First-principles data

formula & system & functional & remark & result \\
\hline
gas-phase ligand exchange VOCl3 + Al(N(CH3)2)3 → VO(N(CH3)2)Cl2 + Al(N(CH3)2)2Cl & - & r2SCAN-D4//ωB97X-D3(BJ) & not checked against measurements & reaction enthalpy at 298 K -100.0 kJ/mol \\
the gas-phase protolysis Ga(CH3O)(CH3)2 + CH3OH → Ga(CH3O)2(CH3) + CH4 & - & PW6B95-D3(BJ)//ωB97X-D3(BJ) & - & reaction enthalpy at 298 K -74.5 kJ/mol \\
homogeneous gas-phase protolytic reaction between SiHClI$_{2}$ and HI producing SiHI$_{3}$ and HCl & - & PBE0-D3(BJ)//ωB97X-D3(BJ) & - & reaction enthalpy at 298 K 9.2 kJ/mol \\
the gas-phase ligand exchange Rh(CH3)Cl2 + Al(CH3)3 → Rh(CH3)2Cl + Al(CH3)2Cl & - & PW6B95-D3(BJ)//ωB97X-D3(BJ) & not checked against measurements & reaction enthalpy at 298 K -107.6 kJ/mol \\
gas-phase reaction Hf(MeCp)2(CH3)2 + SiH(NH2)3 → HfH(MeCp)(CH3)2 + Si(NH2)3(cyclo[C(CH3)CHCHCHCH]) & second reactant: a molecular model of a hydride on nitride; surface modeled: silicon nitride & ωB97M-V//ωB97X-D3(BJ) & not checked against measurements & reaction enthalpy at 298 K 191.2 kJ/mol; Gibbs energy of reaction at 100 °C and 1 bar 169.9 kJ/mol; Gibbs energy of reaction at 200 °C and 1 bar 165.1 kJ/mol; Gibbs energy of reaction at 300 °C and 1 bar 160.3 kJ/mol; Gibbs energy of reaction at 400 °C and 1 bar 155.6 kJ/mol \\
W(CH$_{3}$)$_{6}$ + Si$_{2}$H$_{6}$ → WH(CH$_{3}$)$_{5}$ + CH$_{3}$SiH$_{2}$SiH$_{3}$ (gas-phase ligand exchange) & - & PW6B95-D3(BJ)//ωB97X-D3(BJ) & not checked against measurements & reaction enthalpy at 298 K -41.7 kJ/mol \\
gas-phase oxidative-addition pathway from Pt(CH$_{2}$CHCH$_{2}$)$_{2}$ + HBr to PtH(CH$_{2}$CHCH$_{2}$)$_{2}$Br & - & CCSD(T)//ωB97X-D3(BJ) & the same calculation in ωB97M-V missed its lab check on transition metals' reaction enthalpies; the path may end in a higher isomer of the product & reaction enthalpy at 298 K -15.7 kJ/mol \\
vapor-phase SiCl$_{2}$ insertion into a bond of CrO$_{2}$Cl$_{2}$ producing CrO$_{2}$(SiCl$_{3}$)Cl & - & CCSD(T)//ωB97X-D3(BJ) & the same calculation in ωB97M-V missed its lab check on transition metals' reaction enthalpies; a species has a lower, rearranged form & reaction enthalpy at 298 K -193.4 kJ/mol \\
the gas-phase ligand exchange WH(O)F3 + SiH4 → WH2(O)F2 + SiH3F & - & ωB97M-V//ωB97X-D3(BJ) & not checked against measurements & reaction enthalpy at 298 K -9.7 kJ/mol; Gibbs energy of reaction at 100 °C and 1 bar -16.3 kJ/mol; Gibbs energy of reaction at 200 °C and 1 bar -18.0 kJ/mol; Gibbs energy of reaction at 300 °C and 1 bar -19.5 kJ/mol; Gibbs energy of reaction at 400 °C and 1 bar -21.1 kJ/mol \\
homogeneous gas-phase protolytic reaction between TiCl$_{4}$ and HBr producing TiBrCl$_{3}$ and HCl & - & PBE0-D3(BJ)//ωB97X-D3(BJ) & the same calculation in ωB97M-V missed its lab check on transition metals' reaction enthalpies & reaction enthalpy at 298 K -1.3 kJ/mol \\
SiHCl$_{3}$ + In(CH$_{3}$)$_{3}$ → SiHCl$_{2}$CH$_{3}$ + In(CH$_{3}$)$_{2}$Cl (gas-phase ligand exchange) & - & PBE0-D3(BJ)//ωB97X-D3(BJ) & not checked against measurements & reaction enthalpy at 298 K -85.9 kJ/mol \\
TiF$_{4}$ + SiCl(CH$_{3}$)$_{3}$ → TiClF$_{3}$ + SiF(CH$_{3}$)$_{3}$ (gas-phase ligand exchange) & - & PW6B95-D3(BJ)//ωB97X-D3(BJ) & not checked against measurements & reaction enthalpy at 298 K -14.3 kJ/mol \\
the gas-phase protolysis SiF4 + (CH3)2NNH2 → SiF3NHN(CH3)2 + HF & - & PBE0-D3(BJ)//ωB97X-D3(BJ) & - & reaction enthalpy at 298 K 59.7 kJ/mol \\
homogeneous gas-phase protolytic reaction between Si(OCH$_{3}$)$_{4}$ and PH$_{3}$ producing CH$_{3}$OSi(OCH$_{3}$)(PH$_{2}$)OCH$_{3}$ and CH$_{3}$OH & - & ωB97M-V//ωB97X-D3(BJ) & - & reaction enthalpy at 298 K 107.9 kJ/mol; Gibbs energy of reaction at 100 °C and 1 bar 97.0 kJ/mol; Gibbs energy of reaction at 200 °C and 1 bar 93.5 kJ/mol; Gibbs energy of reaction at 300 °C and 1 bar 89.8 kJ/mol; Gibbs energy of reaction at 400 °C and 1 bar 86.1 kJ/mol \\
the gas-phase ligand exchange Mo(CH2CHCH2)Cp(CO)2 + Al(CH3)2Cl → MoCpCl(CO)2 + Al(CH2CHCH2)(CH3)2 & - & ωB97M-V//ωB97X-D3(BJ) & not checked against measurements & reaction enthalpy at 298 K 171.7 kJ/mol; Gibbs energy of reaction at 100 °C and 1 bar 161.6 kJ/mol; Gibbs energy of reaction at 200 °C and 1 bar 158.7 kJ/mol; Gibbs energy of reaction at 300 °C and 1 bar 155.8 kJ/mol; Gibbs energy of reaction at 400 °C and 1 bar 152.7 kJ/mol \\
gas-phase protolysis Pt(CH3)2(cod) + (CH3)2NNH2 → Pt(CH3N(CH3)NH)(CH3)(cod) + CH4 & cod: 1,5-cyclooctadiene & PW6B95-D3(BJ)//ωB97X-D3(BJ) & the same calculation in ωB97M-V missed its lab check on transition metals' reaction enthalpies & reaction enthalpy at 298 K -43.3 kJ/mol \\
the gas-phase reaction Si(OCH3)3(CH2CH2CH3) + Si(OH)(OSiH3)3 → Si(OH)(OCH3)2(CH2CH2CH3) + Si(OCH3)(OSiH3)3 & second reactant: a molecular model of a lone silanol; surface modeled: silica & ωB97M-V//ωB97X-D3(BJ) & not checked against measurements & reaction enthalpy at 298 K -4.6 kJ/mol; Gibbs energy of reaction at 100 °C and 1 bar -7.0 kJ/mol; Gibbs energy of reaction at 200 °C and 1 bar -7.4 kJ/mol; Gibbs energy of reaction at 300 °C and 1 bar -7.7 kJ/mol; Gibbs energy of reaction at 400 °C and 1 bar -7.9 kJ/mol \\
gas-phase ligand exchange TaH3Cp2 + Zn(C2H5)2 → TaH2(C2H5)Cp2 + ZnH(C2H5) & - & PBE0-D3(BJ)//ωB97X-D3(BJ) & not checked against measurements & reaction enthalpy at 298 K 44.9 kJ/mol \\
gas-phase abstraction Sc(Me-amd)Cp2 + H → Sc(CH3NC(CH2)NCH3)Cp2 + H2 & Me-amd: N,N'-dimethylacetamidinate & PBE0-D3(BJ)//ωB97X-D3(BJ) & the same calculation in ωB97M-V missed its lab check on transition metals' reaction enthalpies & reaction enthalpy at 298 K -27.3 kJ/mol \\
the gas-phase protolysis RuCl2(CO)3 + CH3OH → Ru(CH3O)Cl(CO)3 + HCl & - & PW6B95-D3(BJ)//ωB97X-D3(BJ) & the same calculation in ωB97M-V missed its lab check on transition metals' reaction enthalpies & reaction enthalpy at 298 K 55.3 kJ/mol \\
CrO$_{2}$Cl$_{2}$ + AlH(CH$_{3}$)$_{2}$ → CrH(O)$_{2}$Cl + Al(CH$_{3}$)$_{2}$Cl (gas-phase ligand exchange) & - & PBE0-D3(BJ)//ωB97X-D3(BJ) & not checked against measurements; a species has a lower, rearranged form & reaction enthalpy at 298 K -81.2 kJ/mol \\
homogeneous gas-phase protolytic reaction between BH(CH$_{3}$)$_{2}$ and H$_{2}$ producing BH$_{2}$CH$_{3}$ and CH$_{4}$ & - & PBE0-D3(BJ)//ωB97X-D3(BJ) & - & reaction enthalpy at 298 K -0.7 kJ/mol \\
the gas-phase ligand exchange InH2Cl + AlH3 → InH3 + AlH2Cl & - & r2SCAN-D4//ωB97X-D3(BJ) & not checked against measurements & reaction enthalpy at 298 K -39.2 kJ/mol \\
gas-phase addition W((CH3)3CN)2(N(CH3)2)2 + SiH2Cl2 → W(SiH2ClNC(CH3)3)((CH3)3CN)(N(CH3)2)2Cl & - & PW6B95-D3(BJ)//ωB97X-D3(BJ) & not checked against measurements & reaction enthalpy at 298 K -73.6 kJ/mol \\
the gas-phase protolysis WO(OH)F3 + H2O → WO(OH)2F2 + HF & - & r2SCAN-D4//ωB97X-D3(BJ) & the same calculation in ωB97M-V missed its lab check on transition metals' reaction enthalpies & reaction enthalpy at 298 K 28.8 kJ/mol \\
the gas-phase ligand exchange Mo(N(CH3)2)4 + Al(CH3)3 → Mo(N(CH3)2)3(CH3) + Al(N(CH3)2)(CH3)2 & - & r2SCAN-D4//ωB97X-D3(BJ) & not checked against measurements; a ground state's spin is unsure & reaction enthalpy at 298 K 5.2 kJ/mol \\
the gas-phase ligand exchange IrH(CO)4 + SiH3N(CH3)2 → Ir(N(CH3)2)(CO)4 + SiH4 & - & PBE0-D3(BJ)//ωB97X-D3(BJ) & not checked against measurements & reaction enthalpy at 298 K 146.5 kJ/mol \\
homogeneous gas-phase protolytic reaction between GaH$_{2}$(CH$_{3}$) and H$_{2}$ producing GaH$_{3}$ and CH$_{4}$ & - & CCSD(T)//ωB97X-D3(BJ) & - & reaction enthalpy at 298 K -21.1 kJ/mol \\
the gas-phase ligand exchange IrCl(CO)3 + AlI3 → IrI(CO)3 + AlClI2 & - & CCSD(T)//ωB97X-D3(BJ) & not checked against measurements & reaction enthalpy at 298 K -48.9 kJ/mol \\
the gas-phase protolysis InCp + CH3C(O)OH → In(CH3C(O)O) + CpH & - & CCSD(T)//ωB97X-D3(BJ) & - & reaction enthalpy at 298 K 5.9 kJ/mol \\
the gas-phase reaction HfI3 → HfI2 + I & - & rev-vdW-DF2//PBE0-D3(BJ) & not checked against measurements & reaction enthalpy at 298 K 352.6 kJ/mol \\
the gas-phase ligand exchange Co(Me-amd)2 + Al(CH3)3 → Co(Me-amd)(CH3) + Al(Me-amd)(CH3)2 & Me-amd: N,N'-dimethylacetamidinate & PBE0-D3(BJ)//ωB97X-D3(BJ) & not checked against measurements & reaction enthalpy at 298 K -35.2 kJ/mol \\